DFT results

[DD-RSH-CAM] cubic Al4Sb3As (space group P-43m), B(As), chemically ordered alloy: shortest B–Al bond length, q = 0 = 2.12 Å, off-center distance of the B dopant, charge state 0 = 0.06 Å, shortest B–Al bond length, q = -1 = 2.11 Å, off-center distance of the B dopant, charge state -1 = 0.00 Å